Calculated properties

ωB97M-V//ωB97X-D3(BJ) predicts that the gas-phase conversion of SiH₂(CH₃)₂ to SiH₃CH₃ via protonolysis by H₂ with release of CH₄ has a κ_Eck at 100 °C for the highest-lying TS of 14, a κ_Eck at 200 °C for the highest-lying TS of 3.5, a κ_Eck at 300 °C for the highest-lying TS of 2.2 and a κ_Eck at 400 °C for the highest-lying TS of 1.7. ωB97M-V//ωB97X-D3(BJ) predicts that the gas-phase conversion of W(CH₃)₆ to W(CH₃)₅I via protonolysis by HI with release of CH₄ has a κ_Eck at 100 °C for the highest-lying TS of 1, a κ_Eck at 200 °C for the highest-lying TS of 1, a κ_Eck at 300 °C for the highest-lying TS of 1 and a κ_Eck at 400 °C for the highest-lying TS of 1. ωB97M-V//ωB97X-D3(BJ) predicts that the gas-phase conversion of Zn(C₂H₅)₂ to Zn(C₂H₅)(OOH) via protonolysis by H₂O₂ with release of C₂H₆ has a κ_Eck at 100 °C for the highest-lying TS of 2.8, a κ_Eck at 200 °C for the highest-lying TS of 1.8, a κ_Eck at 300 °C for the highest-lying TS of 1.5 and a κ_Eck at 400 °C for the highest-lying TS of 1.3. ωB97M-V//ωB97X-D3(BJ) gives the gas-phase conversion of Si(CH₃)(OH)₃ to Si(OH)₄ via protonolysis by H₂O with release of CH₄ a κ_Eck at 100 °C for the highest-lying TS of 3.2, a κ_Eck at 200 °C for the highest-lying TS of 1.9, a κ_Eck at 300 °C for the highest-lying TS of 1.5 and a κ_Eck at 400 °C for the highest-lying TS of 1.4. ωB97M-V//ωB97X-D3(BJ) predicts that the gas-phase silylation reaction Pt(CH₃)₂(CO)₂ + Si₂H₆ → Pt(SiH₃)(CH₃)(CO)₂ + SiH₃CH₃ has a κ_Eck at 100 °C for the highest-lying TS of 1, a κ_Eck at 200 °C for the highest-lying TS of 1, a κ_Eck at 300 °C for the highest-lying TS of 1 and a κ_Eck at 400 °C for the highest-lying TS of 1. ωB97M-V//ωB97X-D3(BJ) predicts that the gas-phase protolysis Ni(CH2CHCH2)Cp + HBr → NiCpBr + CH3CHCH2 has an Eckart-barrier tunnelling transmission coefficient at 100 °C for the highest saddle point along the triplet reaction path of 1, an Eckart-barrier tunnelling transmission coefficient at 200 °C for the highest saddle point along the triplet reaction path of 1, an Eckart-barrier tunnelling transmission coefficient at 300 °C for the highest saddle point along the triplet reaction path of 1 and an Eckart-barrier tunnelling transmission coefficient at 400 °C for the highest saddle point along the triplet reaction path of 1. ωB97M-V//ωB97X-D3(BJ) predicts that the gas-phase protolysis MoCp2Cl2 + HI → MoCp2ClI + HCl (remark: spin-contaminated) has a κ_Eck at 100 °C for the highest-lying TS of 1, a κ_Eck at 200 °C for the highest-lying TS of 1, a κ_Eck at 300 °C for the highest-lying TS of 1 and a κ_Eck at 400 °C for the highest-lying TS of 1. ωB97M-V//ωB97X-D3(BJ) predicts that the gas-phase protolysis WO(CH3O)F3 + CH3OH → WO(CH3O)2F2 + HF has a κ_Eck at 100 °C for the highest-lying TS of 1, a κ_Eck at 200 °C for the highest-lying TS of 1, a κ_Eck at 300 °C for the highest-lying TS of 1 and a κ_Eck at 400 °C for the highest-lying TS of 1. ωB97M-V//ωB97X-D3(BJ) predicts that the gas-phase protolysis MoHCp(CO)3 + HCl → MoHCl(CO)3 + CpH has a κ_Eck at 100 °C for the highest-lying TS of 1, a κ_Eck at 200 °C for the highest-lying TS of 1, a κ_Eck at 300 °C for the highest-lying TS of 1 and a κ_Eck at 400 °C for the highest-lying TS of 1. ωB97M-V//ωB97X-D3(BJ) predicts that the gas-phase protolysis Pt(CH3)2CpF + HF → Pt(CH3)CpF2 + CH4 has a κ_Eck at 100 °C for the highest-lying TS of 1.3, a κ_Eck at 200 °C for the highest-lying TS of 1.2, a κ_Eck at 300 °C for the highest-lying TS of 1.1 and a κ_Eck at 400 °C for the highest-lying TS of 1.1. ωB97M-V//ωB97X-D3(BJ) gives the gas-phase conversion of TaBr₅ to Ta(CH₃CH₂O)Br₄ via protonolysis by CH₃CH₂OH with release of HBr a κ_Eck at 100 °C for the highest-lying TS of 1, a κ_Eck at 200 °C for the highest-lying TS of 1, a κ_Eck at 300 °C for the highest-lying TS of 1 and a κ_Eck at 400 °C for the highest-lying TS of 1. ωB97M-V//ωB97X-D3(BJ) predicts that the gas-phase protolysis Rh(EtCp)(CO)2 + CH₃CH₂OH → Rh(CH₃CH₂O)(CO)₂ + EtCpH (EtCpH: 1-ethylcyclopentadiene) has a κ_Eck at 100 °C for the highest-lying TS of 1, a κ_Eck at 200 °C for the highest-lying TS of 1, a κ_Eck at 300 °C for the highest-lying TS of 1 and a κ_Eck at 400 °C for the highest-lying TS of 1. ωB97M-V//ωB97X-D3(BJ) predicts that the gas-phase protolysis PtH2(MeCp)(CH3) + H2 → PtH3(MeCp) + CH4 has a κ_Eck at 100 °C for the highest-lying TS of 1.8, a κ_Eck at 200 °C for the highest-lying TS of 1.4, a κ_Eck at 300 °C for the highest-lying TS of 1.3 and a κ_Eck at 400 °C for the highest-lying TS of 1.2. ωB97M-V//ωB97X-D3(BJ) gives the gas-phase ligand exchange Ti(CH3)Cl3 + Al(N(CH3)2)3 → Ti(N(CH3)2)Cl3 + Al(N(CH3)2)2(CH3) a κ_Eck at 100 °C for the highest-lying TS of 1, a κ_Eck at 200 °C for the highest-lying TS of 1, a κ_Eck at 300 °C for the highest-lying TS of 1 and a κ_Eck at 400 °C for the highest-lying TS of 1. ωB97M-V//ωB97X-D3(BJ) predicts that the gas-phase conversion of SiH(CH₃)₃ to Si(CH₃)₃(OCH₂CH₃) via protonolysis by CH₃CH₂OH with release of H₂ has a κ_Eck at 100 °C for the highest-lying TS of 1.7, a κ_Eck at 200 °C for the highest-lying TS of 1.4, a κ_Eck at 300 °C for the highest-lying TS of 1.2 and a κ_Eck at 400 °C for the highest-lying TS of 1.2. ωB97M-V//ωB97X-D3(BJ) (ωB97X-V for some structures) gives the W(CH₂)(CH₃)₅ + OH abstraction channel of the gas-phase O + W(CH₃)₆ reaction a κ_Eck at 100 °C for the highest-lying TS of 1, a κ_Eck at 200 °C for the highest-lying TS of 1, a κ_Eck at 300 °C for the highest-lying TS of 0.99 and a κ_Eck at 400 °C for the highest-lying TS of 0.98. ωB97M-V//ωB97X-D3(BJ) predicts that the gas-phase conversion of TiBr₄ to Ti(CH₃S)Br₃ via protonolysis by CH₃SH with release of HBr has a κ_Eck at 100 °C for the highest-lying TS of 1.1, a κ_Eck at 200 °C for the highest-lying TS of 1, a κ_Eck at 300 °C for the highest-lying TS of 1 and a κ_Eck at 400 °C for the highest-lying TS of 1. ωB97M-V//ωB97X-D3(BJ) predicts that the homogeneous gas-phase step Cu(Me-amd) + NH₂ ⟶ Cu(CH₃NC(CH₂)NCH₃) + NH₃, with Me-amd = N,N'-dimethylacetamidinate (Me-amd: N,N'-dimethylacetamidinate) has a κ_Eck at 100 °C for the highest-lying TS of 1, a κ_Eck at 200 °C for the highest-lying TS of 1, a κ_Eck at 300 °C for the highest-lying TS of 1 and a κ_Eck at 400 °C for the highest-lying TS of 1. ωB97M-V//ωB97X-D3(BJ) gives the gas-phase protolysis SiHI(CH3)2 + HI → SiHI2CH3 + CH4 a κ_Eck at 100 °C for the highest-lying TS of 1, a κ_Eck at 200 °C for the highest-lying TS of 1, a κ_Eck at 300 °C for the highest-lying TS of 1 and a κ_Eck at 400 °C for the highest-lying TS of 1. ωB97M-V//ωB97X-D3(BJ) gives the gas-phase protolysis NbCl5 + PH3 → Nb(PH2)Cl4 + HCl a κ_Eck at 100 °C for the highest-lying TS of 1.5, a κ_Eck at 200 °C for the highest-lying TS of 1.3, a κ_Eck at 300 °C for the highest-lying TS of 1.2 and a κ_Eck at 400 °C for the highest-lying TS of 1.1. ωB97M-V//ωB97X-D3(BJ) predicts that the gas-phase conversion of TiCl₄ to Ti(CH₃S)Cl₃ via protonolysis by CH₃SH with release of HCl has a κ_Eck at 100 °C for the highest-lying TS of 1.1, a κ_Eck at 200 °C for the highest-lying TS of 1.1, a κ_Eck at 300 °C for the highest-lying TS of 1.1 and a κ_Eck at 400 °C for the highest-lying TS of 1. ωB97M-V//ωB97X-D3(BJ) predicts that the gas-phase abstraction channel Ni(dmap)2 + CH₃ → Ni(CH₃N(CH₃)CHCH(CH₃)O)(dmap) + CH₄ (dmap: 1-dimethylamino-2-propoxide) has a κ_Eck at 100 °C for the highest-lying TS of 11, a κ_Eck at 200 °C for the highest-lying TS of 3.9, a κ_Eck at 300 °C for the highest-lying TS of 2.5 and a κ_Eck at 400 °C for the highest-lying TS of 1.9. ωB97M-V//ωB97X-D3(BJ) predicts that the O-atom transfer RhCl(PF₃)₂(g) + N₂O(g) → RhOCl(PF₃)₂(g) + N₂(g) (remark: spin-contaminated) has an Eckart-barrier tunneling enhancement factor at the highest saddle point of the singlet route at 100 °C of 2.4, an Eckart-barrier tunneling enhancement factor at the highest saddle point of the singlet route at 200 °C of 1.7, an Eckart-barrier tunneling enhancement factor at the highest saddle point of the singlet route at 300 °C of 1.4 and an Eckart-barrier tunneling enhancement factor at the highest saddle point of the singlet route at 400 °C of 1.3. ωB97M-V//ωB97X-D3(BJ) predicts that the gas-phase conversion of GeH₂(OCH₃)₂ to GeH(OCH₃)₃ via protonolysis by CH₃OH with release of H₂ has a κ_Eck at 100 °C for the highest-lying TS of 3.3, a κ_Eck at 200 °C for the highest-lying TS of 2, a κ_Eck at 300 °C for the highest-lying TS of 1.6 and a κ_Eck at 400 °C for the highest-lying TS of 1.4. ωB97M-V//ωB97X-D3(BJ) predicts that the gas-phase protolysis Ni(CH2CHCH2)2 + CH3C(O)OH → Ni(CH2CHCH2)(CH3C(O)O) + CH3CHCH2 has a κ_Eck at 100 °C for the highest-lying TS of 2.7, a κ_Eck at 200 °C for the highest-lying TS of 1.8, a κ_Eck at 300 °C for the highest-lying TS of 1.5 and a κ_Eck at 400 °C for the highest-lying TS of 1.3. ωB97M-V//ωB97X-D3(BJ) predicts that the gas-phase conversion of Ti(CH₃O)₂I₂ to Ti(CH₃O)₃I via protonolysis by CH₃OH with release of HI has a κ_Eck at 100 °C for the highest-lying TS of 1, a κ_Eck at 200 °C for the highest-lying TS of 1, a κ_Eck at 300 °C for the highest-lying TS of 1 and a κ_Eck at 400 °C for the highest-lying TS of 1. ωB97M-V//ωB97X-D3(BJ) gives the gas-phase ligand exchange Nb(CH3O)5 + SiH3N(CH3)2 → Nb(N(CH3)2)(CH3O)4 + SiH3OCH3 a κ_Eck at 100 °C for the highest-lying TS of 1, a κ_Eck at 200 °C for the highest-lying TS of 1, a κ_Eck at 300 °C for the highest-lying TS of 1 and a κ_Eck at 400 °C for the highest-lying TS of 1. ωB97M-V//ωB97X-D3(BJ) predicts that the gas-phase protolysis SiI2(CH3)(N(CH3)2) + HI → SiI3N(CH3)2 + CH4 has a κ_Eck at 100 °C for the highest-lying TS of 1, a κ_Eck at 200 °C for the highest-lying TS of 1, a κ_Eck at 300 °C for the highest-lying TS of 1 and a κ_Eck at 400 °C for the highest-lying TS of 1. ωB97M-V//ωB97X-D3(BJ) gives gas-phase ligand exchange between PtH(CH₃)(CO)₂ and BH₃ to form PtH₂(CO)₂ and BH₂CH₃ a κ_Eck at 100 °C for the highest-lying TS of 1, a κ_Eck at 200 °C for the highest-lying TS of 1, a κ_Eck at 300 °C for the highest-lying TS of 1 and a κ_Eck at 400 °C for the highest-lying TS of 1. ωB97M-V//ωB97X-D3(BJ) predicts that the gas-phase silylation reaction Ti(CH₃)Cl₃ + SiH₂Cl₂ → Ti(SiHCl₂)(CH₃)Cl₂ + HCl has a κ_Eck at 100 °C for the highest-lying TS of 1.1, a κ_Eck at 200 °C for the highest-lying TS of 1.1, a κ_Eck at 300 °C for the highest-lying TS of 1 and a κ_Eck at 400 °C for the highest-lying TS of 1. ωB97M-V//ωB97X-D3(BJ) predicts that the gas-phase silylation IrCl(CO)3 + SiHCl3 → Ir(SiCl3)(CO)3 + HCl has a κ_Eck at 100 °C for the highest-lying TS of 1.3, a κ_Eck at 200 °C for the highest-lying TS of 1.2, a κ_Eck at 300 °C for the highest-lying TS of 1.1 and a κ_Eck at 400 °C for the highest-lying TS of 1.1. ωB97M-V//ωB97X-D3(BJ) gives the gas-phase reaction Mo(CH2CHCH2)Cp(CO)2 + BCl₃ ⟶ MoCpCl(CO)2 + BCl₂CH₂CHCH₂ a κ_Eck at 100 °C for the highest-lying TS of 1, a κ_Eck at 200 °C for the highest-lying TS of 1, a κ_Eck at 300 °C for the highest-lying TS of 1 and a κ_Eck at 400 °C for the highest-lying TS of 1.